First-principles data

Task: estimate the rev-vdW-DF2 result for Cu(P(CH3)3) adsorbed on Al-terminated θ-CuAl2(001) precovered with 10.9 Al per nm² (1.83 nm² cell).
Answer: minimum bond length from adsorbed-species copper to surface aluminum 2.48 Å, r(Cu–P) within the adsorbate 2.27 Å and r(C–P) within the adsorbate 1.83 Å

Task: estimate the r²SCAN + T-matrix and Boltzmann transport result for a La atom occupying an In lattice site in bixbyite In2O3 (C2-symmetric In site, charge +2, no free-carrier scattering) (remark: this method missed its lab check on dopants that give free carriers; the defect's scattering is probably a little low; rough, as an atom is too loosely held to be harmonic).
Answer: defect density required to reduce the lattice thermal conductivity by 10% at room temperature 6.8e+18 per cm³ and defect density required to reduce the lattice thermal conductivity by 50% at room temperature 1.3e+20 per cm³

Q: What does r2SCAN give for Σ3 (111)[1-10] symmetric tilt grain boundary of CsCl-structured NiAl with substitutional W on Ni sites (3.52 solute atoms per nm²)?
A: The shortest tungsten-aluminum distance is 2.53 Å, the shortest tungsten-nickel distance is 2.66 Å, the QTAIM (Bader) atomic charge of the W solute is -2.45 e and the expansion normal to the boundary relative to the clean boundary is 0.14 Å.

Q: What does r2SCAN give for 1.4×10²¹ cm⁻³ Zn-doped GaAlAs2 (P-4m2 host, Ga-site dopant fraction 12.5%) (ordered alloy, periodic array of neutral dopants, at the undoped r2SCAN lattice) (remark: the same calculation in HSE06 missed its lab check)?
A: The Δm*_opt/m*_opt due to SOC (undoped host, rigid bands, same p) is 19 %.

Q: What does r2SCAN give for an O atom (bonded to 3 Ga; 2.79 Å from the defect) at an O vacancy (charge +2; the missing O was bonded to 2 Ga and 1 Zn; nearest metals Ga at 1.9 Å, Ga at 2.2 Å, Zn at 2.5 Å, Ga at 3.4 Å and Ga at 3.5 Å) in amorphous oxide of Ga and Zn in the atomic ratio 2:1 (remark: not checked against measurements; a learned potential made the glass; without the cell's charged background, about 0.2 eV higher per unit of positive charge; with the core hole its sign may differ)?
A: The O 1s BE shift (initial state only) vs. mean O BE of the defect-free film is 0.55 eV and the initial-state O 1s core-level binding energy shift relative to the same atom in the defect-free structure is 0.14 eV.

Q: What does r2SCAN give for a Si vacancy decorated with 2 H atoms near the interface of Si3N4 on Si(001) (1.2 Å into the Si from interface 1) (remark: one site in one model; includes a wider rearrangement of the stack; the carrier is trapped on other atoms nearby; not checked against measurements)?
A: The binding energy (positive if bound) relative to 2 separate atoms of interstitial H 8.5 Å into the Si (Fermi level at mid-gap of Si) is 4.36 eV and the binding energy (positive if bound) relative to 2 separate atoms of interstitial H 8.5 Å into the Si (Fermi level at the CBM of Si) is 4.18 eV.

Task: estimate the PBEsol on HSE06 geometries result for Fe on Ga's site next to S on N's site in wurtzite GaN [P63mc] (charge 0, spin 2, about Cs symmetry).
Answer: total iron spin population 3.32 electrons, total gallium spin population 0.12 electrons, total nitrogen spin population 0.47 electrons and total sulfur spin population 0.08 electrons

Task: estimate the HSE06 ΔSCF on r²SCAN+rVV10 geometries result for an N atom (in C6H18N3Zr; bonded to 2 C and Zr; one of 2 alike) of the adsorbed product of the step N-Zr(NEtMe)3* + NH3 → N-Zr(NH2)(NEtMe)2* + HNEtMe (earlier: Zr(NEtMe)4 binds at N-H and loses NEtMe as HNEtMe) on β-Si3N4(0001) slab terminated by 6.0 NH2 and 6.0 NH per square nanometer of surface (coverage 0.67 per nm²) (remark: not checked against measurements; the product may have lower forms).
Answer: N 1s core-level shift with respect to N bound to 2 C and Zr in gaseous Zr(NEtMe)4 -1.61 eV